Computed values

crystal  space group  system  functional  remark  defect formation enthalpy ΔH_f [eV]
TiTaNb6  Amm2  neutral H at an interstitial site (H_i), 32-site supercell, all Δμ = 0 relative to the elemental phases  r2SCAN+SOC  doubtful: it includes the strain energy of another functional's geometry  -0.5
Sc4Ru3In  P4/mmm  neutral Ru vacancy (VRu) (site 2 of 3), 32-site supercell, all Δμ = 0 relative to the elemental phases  GGA-PBEsol  -  1.0
PdAl5  I4/mcm  neutral Al vacancy (VAl) (10-fold site), 48-atom cell, Al-rich growth conditions  HSE06 hybrid DFT  doubtful: it includes the strain energy of another functional's geometry  0.8
BaZn3Ga4  P4/mmm  neutral Ba vacancy (VBa), 32-site supercell, all Δμ = 0 relative to the elemental phases  r2SCAN+SOC  doubtful: it includes the strain energy of another functional's geometry  3.5
Sn2Si3  I-4m2  neutral Si vacancy (site 3 of 3), 30-atom cell, Si-rich  SOGGA11  doubtful: it includes the strain energy of another functional's geometry  1.0
MgPt6Sn  P4/mmm  neutral Sn vacancy (VSn), 32-site supercell, all Δμ = 0 relative to the elemental phases  HSE06 hybrid DFT  doubtful: it includes the strain energy of another functional's geometry  3.4
Y3Ni2Zn  P4/mmm  neutral H interstitial, 24-atom cell, from the pure elements  PET-OMat-S (machine-learned potential)  -  -0.4
K2TeI4  I4/mmm  neutral I vacancy, 28-atom cell, from the pure elements  GGA-PBEsol  -  1.8